Computed values

Formula & Symmetry & Method & Result \\
\hline
AlAgMg4 & I422 & DFT-r2SCAN & L* value 92; a* value 0.00; yellowness (b*) 1; C* (CIELAB color) 1 \\
C12H24HgI2O6 & C2/m & r2SCAN+rVV10 shifted to the HSE06 gap & b-axis refractive index at 589 nm 1.69; refractive index at 589 nm for light polarized at 34° to a 1.69; index of refraction at 589 nm for light polarized 12° from the c-axis 1.89 \\
Sr2YNpO6 & P21/c & DFT-HSE06 & computed bandgap energy 3.12 eV \\
PuLiCsS3 & P21/m & r2SCAN+rVV10 & magnetic moment 0.67 μB/atom \\